Computed values

Calculations on an O vacancy plus F close to the interface between monoclinic-phase HfO<sub>2</sub>(001) and amorphous SiO<sub>2</sub> (d<sub>int</sub> = 0.6 Å (in a-SiO<sub>2</sub>, from interface #1)) with r²SCAN (remark: one site in one model; not checked against measurements) yield a binding energy (positive if bound) relative to interstitial F 4.7 Å into the amorphous SiO2 (Fermi level at the VBM of monoclinic HfO2) of 2.49 eV and a binding energy (positive if bound) relative to interstitial F 4.7 Å into the amorphous SiO2 (Fermi level at mid-gap of monoclinic HfO2) of 2.49 eV.